DFT results

EuIrSn2 in Cmcm, (0 0 1) slab, 15.0 Å film by PBEsol → density of states N(E) averaged over approximately EF ± 0.2 eV 1.371 states/eV per atom, spin polarisation in the vicinity of the Fermi level 63.99 %, largest local magnetic moment (spin contribution) 6.753 μB
TiPt in Pnma by PBEsol → density of states N(E) averaged over approximately EF ± 0.2 eV 0.726 states/eV per atom
Ca3Mg4 in I4/mmm, (1 0 1) slab, 3.7 Å film by PBEsol → density of states N(E) averaged over approximately EF ± 0.2 eV 1.065 states/eV per atom
InAu2SnBi in C2/m by r2SCAN → density of states N(E) averaged over approximately EF ± 0.2 eV 0.396 states/eV per atom
BaPt2Al2 in P4/nmm, (100) surface, 11.1 Å film by r²SCAN+SOC → density of states N(E) averaged over approximately EF ± 0.2 eV 0.502 states/eV per atom
SrCa2Au in P4mm by HSE06 → density of states N(E) averaged over approximately EF ± 0.2 eV 0.739 states/eV per atom, mean magnitude of the group velocity on the Fermi surface 4.470 10⁵ m/s
TiPdAu in I4mm, (110) surface, 9.4 Å film by LDA → density of states N(E) averaged over approximately EF ± 0.2 eV 0.748 states/eV per atom
ZrTi4Mn in C2/m by r2SCAN → density of states N(E) averaged over approximately EF ± 0.2 eV 0.765 states/eV per atom
BaPt2GeBi in P21/m, (100) surface, 9.5 Å film by PBEsol → density of states N(E) averaged over approximately EF ± 0.2 eV 0.533 states/eV per atom
Sr3NiAu in C2/m by r2SCAN → density of states N(E) averaged over approximately EF ± 0.2 eV 0.871 states/eV per atom
ScTiNi in Pnma, (001) surface, 11.0 Å film by r2SCAN → density of states N(E) averaged over approximately EF ± 0.2 eV 0.937 states/eV per atom
LaYNi4Sn2 in P-6m2, (11-20) slab, 8.7 Å film by r2SCAN → density of states N(E) averaged over approximately EF ± 0.2 eV 0.700 states/eV per atom
Mg5Rh6Bi, (010) film, about 13 Å thick ({110} on the underlying cubic axes), with Li for the outermost Mg by r2SCAN → density of states N(E) averaged over approximately EF ± 0.2 eV 0.598 states/eV per atom
ZrInSb2 in Amm2, (010) surface, 7.9 Å film by AM05 → density of states N(E) averaged over approximately EF ± 0.2 eV 0.434 states/eV per atom
HfTiMnRh in P4mm, (110) surface, 8.7 Å film by r2SCAN (remark: doubtful) → density of states N(E) averaged over approximately EF ± 0.2 eV 0.625 states/eV per atom, spin polarisation in the vicinity of the Fermi level -26.89 %, largest local magnetic moment (spin contribution) 3.472 μB
Sc5SbSe4 in Immm, (0 1 0) slab, 9.7 Å film by LDA → density of states N(E) averaged over approximately EF ± 0.2 eV 0.737 states/eV per atom